r²SCAN run on SrPbKr2F6 (Fm-3m, #225) finished: heat of formation = -2.31 eV/atom